Relaxed structures from a DFT study of these cases:
- an N vacancy with added H near the interface of HfO2 on GaN(0001)
- an N vacancy near the interface of HfO2 on GaN(0001)

They can include metastable forms and reference structures, such as a clean host or a free molecule. Learned potentials proposed many of the starting structures, and made any amorphous part.

A periodic cell (Ga75H5Hf36N74O73, charge +1, net moment 1 μB), relaxed in r2SCAN:
263
Lattice="11.4785 0 0 -0.4415 11.47 0 0.3635 -0.1144 23.3649" pbc="T T T"
N 8.915 2.626 0.041
N 6.717 0.44 0.076
N 0.572 1.639 0.138
N 5.768 3.432 0.061
N 2.559 4.024 0.132
N 10.941 4.75 0.14
N 4.866 6.422 0.134
N 10.259 7.888 0.078
N 0.987 10.284 0.113
N 1.841 7.067 0.212
N 7.005 8.656 0.205
N 4.157 9.37 0.206
N 3.65 1.018 0.317
N 7.997 5.665 0.265
N 9.329 10.956 0.302
Ga 4.362 4.606 0.74
Ga 0.544 8.463 0.723
Ga 8.828 9.1 0.703
Ga 8.48 0.871 0.786
Ga 5.384 1.665 0.84
Ga 10.698 2.939 0.787
Ga 7.54 3.816 0.779
Ga 1.228 5.291 0.821
Ga 9.818 6.134 0.831
Ga 5.84 10.102 0.845
Ga 2.792 10.629 0.757
Ga 2.234 2.24 0.896
Ga 3.554 7.647 0.944
Ga 6.629 6.881 0.957
Ga -0.342 11.436 0.965
N 8.459 0.779 2.747
N 4.432 4.593 2.732
N 0.502 8.415 2.721
N 8.877 9.154 2.71
N 5.365 1.561 2.78
N 2.259 2.275 2.827
N 10.663 3.016 2.772
N 7.562 3.83 2.752
N 1.339 5.334 2.778
N 9.763 6.119 2.784
N 5.818 9.992 2.796
N 2.725 10.692 2.751
N 6.654 6.871 2.856
N 3.572 7.642 2.857
N -0.384 11.442 2.865
Ga 6.699 0.295 3.422
Ga 3.6 1.003 3.413
Ga 8.891 2.551 3.412
Ga 5.784 3.349 3.403
Ga 2.682 4.074 3.413
Ga 11.066 4.811 3.417
Ga 8.009 5.599 3.438
Ga 1.781 7.12 3.416
Ga 10.21 7.912 3.386
Ga 7.129 8.682 3.412
Ga 4.05 9.446 3.417
Ga 0.971 10.167 3.419
Ga 9.303 10.928 3.405
Ga 0.492 1.77 3.465
Ga 4.883 6.344 3.45
N 6.69 0.25 5.368
N 3.589 1.004 5.37
N 0.49 1.768 5.409
N 8.884 2.532 5.377
N 5.785 3.315 5.363
N 2.69 4.067 5.372
N 11.08 4.818 5.382
N 8 5.591 5.39
N 4.903 6.346 5.395
N 1.802 7.114 5.386
N 10.201 7.889 5.356
N 7.124 8.65 5.372
N 4.039 9.417 5.372
N 0.942 10.171 5.376
N 9.316 10.929 5.363
Ga 11.522 -0.026 6.002
Ga 8.454 0.739 6.014
Ga 5.361 1.517 5.988
Ga 2.263 2.282 6.016
Ga 10.644 3.043 6.042
Ga 7.555 3.803 6.012
Ga 4.449 4.566 6.021
Ga 1.363 5.323 6.024
Ga 9.77 6.105 6.015
Ga 6.671 6.87 6.02
Ga 3.583 7.632 5.991
Ga 0.474 8.394 6.006
Ga 8.883 9.154 6.03
Ga 5.807 9.929 5.998
Ga 2.708 10.685 5.998
N 5.371 1.487 7.936
N 5.804 9.907 7.948
N 2.701 10.67 7.948
N 11.52 -0.027 7.96
N 8.458 0.707 7.969
N 2.263 2.28 7.976
N 10.652 3.035 8.01
N 7.554 3.783 7.971
N 4.439 4.553 7.973
N 1.366 5.326 8.003
N 9.767 6.091 7.973
N 6.664 6.858 7.988
N 3.591 7.617 7.962
N 0.464 8.385 7.974
N 8.885 9.145 7.995
Ga 3.602 0.992 8.549
Ga 1.812 7.125 8.499
Ga 6.688 0.206 8.594
Ga 0.507 1.74 8.61
Ga 8.875 2.486 8.588
Ga 5.766 3.274 8.574
Ga 8.003 5.578 8.591
Ga 4.897 6.318 8.605
Ga 7.117 8.65 8.639
Ga 4.046 9.412 8.57
Ga 0.925 10.178 8.571
Ga 2.686 4.057 8.675
Ga 11.077 4.834 8.671
Ga 10.18 7.858 8.653
Ga 9.34 10.917 8.659
O 1.857 7.264 10.446
N 6.696 0.172 10.546
N 3.628 0.967 10.48
N 5.748 3.258 10.508
N 7.98 5.557 10.541
N 4.044 9.401 10.524
N 0.923 10.174 10.514
N 0.528 1.727 10.589
N 8.859 2.436 10.559
N 2.673 4.046 10.649
N 11.057 4.816 10.636
N 4.861 6.292 10.594
N 10.19 7.829 10.622
N 7.113 8.647 10.598
N 9.365 10.902 10.638
Ga 7.52 3.751 11.025
Ga 5.392 1.47 11.146
Ga 2.332 2.213 11.146
Ga 10.636 3.005 11.065
Ga 6.675 6.851 11.122
Ga 3.627 7.637 11.093
Ga 0.437 8.435 11.14
Ga 2.697 10.68 11.076
Ga 8.427 0.636 11.213
Ga 11.567 -0.046 11.287
Ga 4.45 4.487 11.306
Ga 9.707 6.061 11.35
Ga 5.78 9.915 11.289
Ga 8.875 9.12 11.361
Ga 1.341 5.283 11.544
O 10.551 2.765 12.934
O 7.494 3.604 12.878
H 8.889 9.176 12.912
O 2.694 10.625 12.925
O 5.433 1.228 12.951
O 2.49 1.87 13.01
O 6.48 6.807 12.964
O 3.455 7.993 13.033
O 0.708 8.558 12.978
H 3.249 8.977 13.009
O 4.773 4.201 13.136
O 9.205 6.146 13.146
O 0.402 0.013 13.165
O 8.309 0.562 13.171
O 5.644 9.832 13.151
Hf 8.789 2.421 13.918
Hf 1.453 6.841 13.852
Hf 0.674 1.975 13.995
Hf 3.962 0.764 14.061
Hf 6.576 5.041 14.078
Hf 5.379 8.04 14.226
Hf 1.139 10.079 14.346
O 1.59 3.636 14.706
O 11.426 5.857 14.682
O 4.868 6.146 14.698
Hf 7.016 11.069 14.825
Hf 3.736 4.41 14.959
O 7.008 8.949 14.989
O 8.671 4.097 15.064
Hf 9.435 6.047 15.072
O 10.33 1.885 15.349
O 2.458 5.97 15.412
O 2.813 10.683 15.357
O 5.578 0.315 15.527
O 1.436 8.237 15.46
O 1.325 0.957 15.581
O 7.735 1.671 15.624
O 3.895 2.264 15.565
O 7.431 6.264 15.641
O 5.771 4.023 15.713
O 11.228 10.033 15.771
O 4.276 8.481 16.018
O 8.658 10.711 15.973
Hf 0.797 4.763 16.256
O 9.712 7.748 16.351
Hf 11.048 0.257 16.692
Hf 7.95 8.833 16.735
Hf 5.912 2.145 16.754
O 10.152 4.913 16.835
Hf 4.193 10.403 16.846
Hf 9.263 2.986 16.925
O 2.673 4.17 17.015
Hf 2.972 7.205 16.955
O 6.303 10.18 17.071
Hf 2.434 2.049 17.17
O 4.582 5.836 17.244
Hf 0.027 8.534 17.193
O 0.331 3.1 17.267
Hf 6.603 5.509 17.436
O 0.709 6.443 17.447
O 7.422 3.465 17.542
O 3.586 0.438 17.838
O 2.042 8.887 17.873
O 9.884 1.399 18.046
O 6.82 7.54 17.95
O 1.027 0.865 18.078
O 4.383 2.735 18.218
O 10.654 10.171 18.163
O 6.159 0.874 18.359
Hf 10.38 5.741 18.742
O 8.43 5.891 18.658
O 8.228 9.524 18.7
Hf 3.739 4.68 18.797
O 4.485 9.769 18.809
O 3.009 6.662 19.003
O 10.673 7.709 19.105
Hf 6.427 10.524 19.139
Hf 11.555 2.267 19.227
O 5.778 4.852 19.249
O 2.015 3.214 19.332
O 10.163 3.807 19.401
Hf 4.379 1.031 19.705
Hf 2.889 8.893 19.721
Hf 7.867 7.572 19.788
Hf 9.716 10.465 19.924
O 8.4 0.143 20.398
O 11.346 0.607 20.448
O 6.477 8.928 20.491
O 2.501 10.695 20.456
O 5.579 2.443 20.745
O 5.79 -0.009 20.762
O 9.974 5.947 20.938
O 1.464 7.944 20.926
O 3.85 4.693 20.963
O 9.114 8.703 20.962
O 2.849 1.565 21.142
O 1.259 5.274 21.067
O 4.073 7.883 21.053
O 7.958 3.443 21.182
Hf 6.121 4.364 21.162
O 6.868 6.427 21.192
O 11.251 9.834 21.167
O 11.589 2.92 21.257
Hf 10.932 7.803 21.279
Hf 7.169 1.302 21.487
Hf 2.065 3.435 21.48
Hf 1.469 -0.071 21.601
Hf 9.965 4 21.585
Hf 2.701 6.463 21.564
Hf 5.771 8.04 22.108
H 8.238 5.786 22.64
H 3.983 1.005 22.666
H 9.775 10.879 22.654

A periodic cell (Ga75H5Hf36N74O73, charge +4), relaxed in r2SCAN:
263
Lattice="11.4785 0 0 -0.4415 11.47 0 0.3635 -0.1144 23.3649" pbc="T T T"
N 8.909 2.622 0.031
N 5.761 3.44 0.045
N 6.714 0.44 0.072
N 0.566 1.646 0.119
N 2.548 4.034 0.127
N 10.932 4.743 0.131
N 4.843 6.432 0.145
N 10.264 7.88 0.075
N 0.984 10.28 0.12
N 7.009 8.655 0.209
N 4.15 9.365 0.209
N 3.64 1.02 0.312
N 7.992 5.66 0.26
N 1.832 7.065 0.259
N 9.324 10.954 0.297
Ga 4.356 4.606 0.737
Ga 0.534 8.465 0.739
Ga 8.832 9.095 0.697
Ga 8.475 0.864 0.786
Ga 5.377 1.665 0.826
Ga 10.691 2.932 0.786
Ga 7.532 3.814 0.773
Ga 1.212 5.284 0.835
Ga 9.809 6.131 0.825
Ga 5.839 10.107 0.846
Ga 2.785 10.63 0.757
Ga 2.223 2.239 0.889
Ga 6.627 6.877 0.957
Ga 3.548 7.653 0.976
Ga -0.35 11.44 0.951
N 8.442 0.77 2.746
N 7.543 3.821 2.747
N 4.414 4.583 2.731
N 0.482 8.408 2.744
N 8.86 9.149 2.708
N 5.348 1.554 2.77
N 2.239 2.268 2.825
N 10.642 3.009 2.773
N 1.317 5.324 2.803
N 9.743 6.109 2.784
N 5.802 9.985 2.795
N 2.708 10.687 2.751
N 6.638 6.865 2.857
N 3.55 7.637 2.89
N 11.076 11.439 2.856
Ga 6.681 0.29 3.415
Ga 3.586 0.996 3.401
Ga 8.868 2.54 3.404
Ga 5.767 3.336 3.392
Ga 2.668 4.06 3.403
Ga 11.035 4.799 3.411
Ga 7.986 5.588 3.43
Ga 4.871 6.331 3.439
Ga 1.756 7.113 3.419
Ga 10.182 7.904 3.376
Ga 7.111 8.677 3.407
Ga 4.035 9.45 3.411
Ga 0.951 10.171 3.408
Ga 9.287 10.921 3.397
Ga 0.471 1.76 3.457
N 6.66 0.24 5.365
N 3.564 0.987 5.367
N 0.458 1.756 5.412
N 8.85 2.517 5.375
N 5.758 3.299 5.357
N 2.667 4.045 5.383
N 11.035 4.801 5.397
N 7.966 5.576 5.39
N 4.882 6.329 5.39
N 1.766 7.098 5.449
N 10.157 7.877 5.355
N 7.092 8.639 5.376
N 4.011 9.414 5.371
N 0.91 10.169 5.376
N 9.288 10.918 5.363
Ga 3.589 7.63 5.942
Ga 8.421 0.724 6.005
Ga 5.335 1.504 5.983
Ga 2.234 2.248 5.997
Ga 10.601 3.014 6.03
Ga 7.524 3.786 6.003
Ga 4.435 4.55 6.003
Ga 1.321 5.271 5.968
Ga 9.722 6.101 6.002
Ga 6.645 6.859 6.013
Ga 0.409 8.413 5.966
Ga 8.846 9.149 6.027
Ga 5.778 9.925 5.992
Ga 2.677 10.674 5.992
Ga 11.044 11.434 6.003
N 5.334 1.473 7.939
N 5.752 9.892 7.947
N 2.656 10.642 7.949
N 8.418 0.686 7.966
N 2.227 2.243 7.967
N 10.6 3.008 8.017
N 7.515 3.765 7.971
N 4.418 4.539 7.965
N 9.704 6.089 7.975
N 6.611 6.844 7.99
N 3.557 7.597 7.958
N 0.405 8.373 7.99
N 8.853 9.13 8.001
N 11.041 11.423 7.974
N 1.314 5.281 8.087
Ga 1.765 7.108 8.145
Ga 3.572 0.957 8.541
Ga 6.652 0.188 8.59
Ga 0.469 1.72 8.603
Ga 8.815 2.457 8.592
Ga 5.738 3.253 8.575
Ga 2.701 3.988 8.602
Ga 10.958 4.802 8.607
Ga 7.937 5.557 8.584
Ga 4.854 6.3 8.609
Ga 7.075 8.644 8.614
Ga 3.998 9.394 8.569
Ga 0.889 10.166 8.583
Ga 10.123 7.842 8.677
Ga 9.294 10.906 8.665
N 6.654 0.153 10.543
N 3.589 0.934 10.472
N 5.698 3.247 10.52
N 7.905 5.533 10.539
N 3.953 9.339 10.522
N 0.885 10.13 10.534
N 0.49 1.727 10.584
N 8.8 2.422 10.569
N 2.673 3.996 10.634
N 4.783 6.277 10.601
N 7.061 8.645 10.561
N 10.944 4.817 10.659
N 10.13 7.796 10.665
N 9.314 10.896 10.652
Ga 1.27 5.177 10.899
Ga 5.352 1.446 11.133
Ga 10.565 2.954 11.083
Ga 7.464 3.727 11.062
Ga 6.613 6.861 11.081
Ga 2.66 10.658 11.104
Ga 2.298 2.148 11.17
Ga 3.608 7.617 11.209
Ga 11.51 -0.047 11.285
Ga 8.371 0.624 11.267
Ga 4.449 4.475 11.343
Ga 0.29 8.496 11.274
Ga 5.728 9.896 11.265
Ga 9.558 6.068 11.399
O 1.716 6.94 11.385
Ga 8.787 9.128 11.371
O 5.442 1.295 12.937
O 10.509 2.799 12.938
O 7.45 3.622 12.922
O 6.488 6.895 12.911
H 8.828 9.146 12.917
O 2.717 10.619 12.944
O 2.484 1.837 13.008
O 0.369 0.07 13.136
O 3.465 8.055 13.12
O 0.527 8.714 13.092
H 3.285 9.065 13.085
O 5.591 9.823 13.1
O 8.308 0.597 13.223
O 4.559 4.347 13.177
O 9.043 6.062 13.203
Hf 1.519 7.135 13.895
Hf 0.65 2.026 13.993
Hf 8.776 2.462 13.981
Hf 4.01 0.831 14.082
Hf 6.823 5.221 14.09
Hf 5.435 8.129 14.235
Hf 1.128 10.303 14.388
O 0.039 5.97 14.496
O 1.562 3.694 14.582
O 5.124 6.202 14.761
O 7.091 9.002 14.956
Hf 7.114 11.109 14.957
O 8.73 4.165 15.104
Hf 3.998 4.478 15.132
Hf 9.569 6.104 15.128
O 2.601 6.021 15.213
O 10.366 1.916 15.359
O 1.554 8.333 15.406
O 2.871 10.757 15.369
O 1.348 0.912 15.506
O 5.64 0.362 15.552
O 3.969 2.327 15.578
O 7.819 1.693 15.708
O 5.987 4.046 15.687
O 7.597 6.4 15.709
O 11.275 10.019 15.819
O 4.328 8.505 16.015
O 8.738 10.708 16.047
Hf 0.881 4.769 16.148
O 9.809 7.776 16.393
Hf 11.039 0.245 16.693
Hf 7.941 8.716 16.745
Hf 5.994 2.152 16.802
O 10.29 4.984 16.785
Hf 3.014 7.192 16.92
Hf 4.235 10.422 16.852
Hf 9.357 3.039 17.002
O 2.685 4.198 16.955
O 6.367 10.181 17.046
O 4.588 5.697 17.121
Hf 2.486 2.062 17.184
O 0.392 3.125 17.209
O 0.892 6.507 17.27
Hf 0.108 8.567 17.256
Hf 6.644 5.477 17.436
O 7.499 3.494 17.608
O 2.138 8.91 17.839
O 3.625 0.458 17.853
O 1.062 0.876 18.033
O 9.927 1.395 18.048
O 6.756 7.512 17.971
O 4.428 2.767 18.188
O 10.703 10.176 18.206
O 6.208 0.868 18.363
O 8.517 5.971 18.607
Hf 10.443 5.748 18.739
O 8.259 9.464 18.684
Hf 3.749 4.672 18.803
O 4.538 9.788 18.811
O 3.108 6.677 18.917
O 10.933 7.668 19.104
Hf 6.478 10.515 19.138
Hf 11.589 2.256 19.196
O 10.159 3.776 19.246
O 5.798 4.904 19.234
O 2.064 3.213 19.285
Hf 4.403 0.998 19.73
Hf 2.953 8.867 19.715
Hf 7.822 7.552 19.814
Hf 9.744 10.441 19.936
O 8.433 0.117 20.393
O 11.39 0.597 20.434
O 6.503 8.943 20.523
O 2.549 10.676 20.457
O 5.606 2.428 20.727
O 5.827 -0.024 20.764
O 10.054 5.897 20.896
O 9.179 8.613 20.892
O 3.893 4.668 20.962
O 1.345 5.291 21.041
O 4.129 7.823 21.017
O 1.557 7.944 20.967
O 2.861 1.565 21.121
O 11.594 2.964 21.192
O 7.976 3.434 21.161
Hf 6.129 4.345 21.161
O 6.876 6.409 21.225
O 11.272 9.809 21.178
Hf 11.011 7.771 21.276
Hf 7.198 1.29 21.481
Hf 2.088 3.438 21.474
Hf 1.499 -0.095 21.591
Hf 9.962 3.979 21.599
Hf 2.765 6.46 21.647
Hf 5.775 8.049 22.139
H 8.22 5.786 22.637
H 9.771 10.887 22.648
H 3.974 1.005 22.662

A periodic cell (Ga75H5Hf36N74O73, charge +4), relaxed in HSE06:
263
Lattice="11.4785 0 0 -0.4415 11.47 0 0.3635 -0.1144 23.3649" pbc="T T T"
N 8.938 2.637 0.035
N 5.783 3.457 0.047
N 6.742 0.456 0.069
N 0.598 1.657 0.117
N 2.57 4.041 0.137
N 10.962 4.76 0.123
N 4.877 6.443 0.139
N 10.278 7.903 0.074
N 1.002 10.298 0.109
N 1.855 7.076 0.23
N 7.025 8.667 0.211
N 4.177 9.38 0.214
N 3.668 1.031 0.322
N 8.017 5.676 0.255
N 9.348 10.97 0.303
Ga 4.379 4.622 0.742
Ga 0.56 8.477 0.729
Ga 8.847 9.114 0.71
Ga 8.5 0.882 0.791
Ga 5.404 1.679 0.827
Ga 10.719 2.951 0.787
Ga 7.557 3.829 0.77
Ga 1.241 5.303 0.835
Ga 9.835 6.146 0.822
Ga 2.809 10.641 0.758
Ga 2.254 2.247 0.904
Ga 5.858 10.117 0.85
Ga 6.654 6.89 0.964
Ga 3.57 7.666 0.96
Ga -0.325 11.45 0.959
N 8.472 0.788 2.748
N 7.576 3.837 2.738
N 4.444 4.6 2.726
N 0.515 8.423 2.722
N 8.89 9.161 2.714
N 5.383 1.569 2.769
N 2.271 2.283 2.828
N 10.677 3.025 2.766
N 1.35 5.341 2.785
N 9.778 6.124 2.776
N 5.833 10 2.801
N 2.738 10.697 2.752
N 6.67 6.88 2.86
N 3.583 7.652 2.869
N -0.367 11.453 2.856
Ga 6.712 0.304 3.417
Ga 3.618 1.009 3.395
Ga 8.903 2.562 3.397
Ga 5.8 3.355 3.384
Ga 2.696 4.081 3.406
Ga 11.077 4.818 3.412
Ga 8.023 5.602 3.424
Ga 4.896 6.351 3.437
Ga 1.79 7.128 3.411
Ga 10.225 7.917 3.374
Ga 7.141 8.692 3.409
Ga 4.065 9.454 3.414
Ga 0.982 10.175 3.41
Ga 9.32 10.937 3.39
Ga 0.503 1.776 3.455
N 5.801 3.318 5.344
N 10.214 7.891 5.349
N 6.698 0.253 5.375
N 3.602 1.004 5.355
N 0.496 1.77 5.402
N 8.893 2.54 5.366
N 2.702 4.068 5.371
N 11.086 4.821 5.384
N 8.008 5.589 5.38
N 4.91 6.35 5.383
N 1.807 7.114 5.391
N 7.133 8.655 5.383
N 4.049 9.418 5.381
N 0.948 10.171 5.374
N 9.33 10.934 5.351
Ga 11.531 -0.024 5.987
Ga 8.473 0.747 5.98
Ga 5.366 1.531 5.962
Ga 2.271 2.275 5.981
Ga 10.65 3.042 6.019
Ga 7.562 3.803 5.999
Ga 4.471 4.567 5.989
Ga 1.371 5.32 6.001
Ga 9.77 6.112 5.99
Ga 6.677 6.862 5.988
Ga 3.589 7.626 5.965
Ga 0.482 8.397 5.994
Ga 8.904 9.162 5.999
Ga 5.813 9.934 5.987
Ga 2.713 10.692 5.969
N 8.481 0.715 7.942
N 5.369 1.507 7.92
N 2.271 2.257 7.944
N 4.471 4.554 7.94
N 2.699 10.67 7.927
N 11.525 -0.027 7.958
N 10.651 3.031 8.001
N 7.555 3.777 7.974
N 1.371 5.307 8.017
N 9.753 6.1 7.959
N 6.659 6.84 7.966
N 3.583 7.6 7.958
N 0.474 8.379 7.987
N 8.912 9.149 7.976
N 5.802 9.909 7.991
Ga 6.711 0.263 8.507
Ga 3.609 0.983 8.526
Ga 1.812 7.112 8.464
Ga 7.16 8.61 8.534
Ga 3.999 9.392 8.505
Ga 0.932 10.184 8.549
Ga 0.516 1.743 8.58
Ga 8.877 2.487 8.572
Ga 5.769 3.281 8.585
Ga 2.74 4.018 8.579
Ga 11.046 4.83 8.596
Ga 7.996 5.569 8.573
Ga 4.894 6.309 8.596
Ga 10.187 7.853 8.639
Ga 9.344 10.924 8.642
N 6.729 0.215 10.498
N 3.636 0.953 10.459
N 5.742 3.251 10.546
N 2.761 4 10.545
N 7.957 5.557 10.535
O 1.816 7.134 10.518
N 7.145 8.617 10.532
N 4.008 9.374 10.524
N 0.947 10.172 10.502
N 0.535 1.741 10.574
N 8.859 2.444 10.555
N 11.023 4.843 10.601
N 4.843 6.287 10.582
N 10.19 7.822 10.632
N 9.363 10.912 10.638
Ga 5.805 9.904 10.713
Ga 10.631 3.005 11.041
Ga 7.516 3.746 11.028
Ga 1.367 5.198 11.02
Ga 5.379 1.453 11.143
Ga 2.348 2.202 11.118
Ga 6.64 6.845 11.098
Ga 0.424 8.464 11.116
Ga 2.705 10.694 11.117
Ga 11.576 -0.043 11.241
Ga 3.632 7.616 11.183
Ga 8.447 0.658 11.254
Ga 8.883 9.134 11.347
Ga 4.478 4.499 11.379
Ga 9.645 6.075 11.357
O 1.73 5.414 12.756
O 5.428 1.078 12.931
O 10.544 2.798 12.908
O 7.493 3.642 12.894
O 6.427 6.916 12.941
H 8.84 9.154 12.899
O 2.678 10.795 12.944
O 2.477 1.977 12.998
O 0.727 8.572 12.953
O 0.405 0 13.133
O 3.503 7.8 13.057
O 8.301 0.649 13.227
O 9.111 6.098 13.167
O 4.782 4.409 13.26
H 1.495 4.351 13.745
Hf 0.626 1.885 13.936
Hf 8.821 2.519 13.946
Hf 1.615 7.007 13.888
Hf 3.943 0.889 14.106
Hf 6.783 5.2 14.054
Hf 5.154 7.966 14.255
Hf 1.237 10.107 14.318
O 1.398 3.744 14.559
O 0.018 6.066 14.741
O 6.688 9.249 14.711
O 5.149 6.21 14.917
Hf 7.149 11.249 15.035
O 8.712 4.205 15.088
Hf 9.542 6.152 15.109
O 10.375 1.879 15.317
Hf 4.029 4.494 15.285
O 2.904 10.754 15.342
O 2.589 5.993 15.376
O 1.513 8.317 15.49
O 5.633 0.439 15.595
O 1.437 1.082 15.554
O 3.984 2.395 15.608
O 7.855 1.77 15.733
O 6.026 4.084 15.745
O 7.559 6.52 15.671
O -0.142 10.124 15.756
O 8.711 10.638 16.012
O 4.248 8.483 16.076
Hf 0.807 4.824 16.251
O 9.731 7.873 16.334
Hf 7.795 8.703 16.614
Hf 11.096 0.292 16.697
O 10.203 5.031 16.83
Hf 6.006 2.185 16.858
Hf 4.251 10.452 16.85
Hf 9.357 3.049 16.984
O 2.63 4.144 16.977
Hf 2.928 7.212 17.031
O 6.356 10.19 17.029
Hf 2.49 2.049 17.235
O 0.263 3.16 17.238
O 4.542 5.637 17.162
Hf 0.038 8.603 17.195
O 0.829 6.483 17.427
Hf 6.65 5.487 17.462
O 7.517 3.504 17.646
O 3.629 0.454 17.864
O 6.72 7.52 17.939
O 2.045 8.888 17.936
O 9.914 1.408 18.03
O 1.044 0.901 18.052
O 10.693 10.219 18.146
O 4.439 2.763 18.216
O 6.206 0.852 18.365
O 8.473 5.968 18.626
O 8.242 9.425 18.605
Hf 3.737 4.649 18.847
Hf 10.42 5.779 18.778
O 4.519 9.793 18.795
O 3.12 6.657 18.991
O 10.781 7.731 19.085
Hf 6.48 10.498 19.14
Hf 11.561 2.281 19.226
O 5.792 4.9 19.239
O 2.055 3.168 19.285
O 10.161 3.811 19.343
Hf 4.42 0.999 19.757
Hf 7.843 7.591 19.773
Hf 2.931 8.917 19.764
Hf 9.741 10.444 19.89
O 8.43 0.1 20.352
O 11.361 0.607 20.426
O 6.49 8.934 20.493
O 2.555 10.715 20.488
O 5.635 2.422 20.737
O 5.848 -0.028 20.762
O 10.066 5.938 20.916
O 1.515 7.92 20.937
O 9.144 8.68 20.906
O 3.913 4.655 20.98
O 1.375 5.246 21.008
O 2.882 1.574 21.141
O 4.104 7.876 21.067
O 11.278 9.842 21.144
O 11.603 2.946 21.224
O 7.99 3.432 21.18
Hf 6.156 4.357 21.173
O 6.891 6.424 21.202
Hf 10.972 7.824 21.283
Hf 7.222 1.29 21.474
Hf 2.089 3.426 21.52
Hf 1.483 -0.056 21.606
Hf 9.982 3.999 21.608
Hf 2.758 6.46 21.608
Hf 5.798 8.043 22.137
H 8.24 5.81 22.637
H 3.988 1.019 22.674
H 9.789 10.89 22.657
